Simulation summary

compound & case & functional & remark & added thermal resistivity at 300 K [m K/kW] \\
\hline
β-Si$_{3}$N$_{4}$ & substitutional Y on the Si site, charge state -1, free-carrier scattering neglected, defect concentration 1 × 10²⁰ cm⁻³, directionally averaged & PBEsol (partly with r2SCAN force constants) + T-matrix and Boltzmann transport & the same calculation in r2SCAN missed its lab check on dopants that give free carriers; the defect's scattering is probably a little low; this method makes the pure crystal's conductivity far too high & 15 \\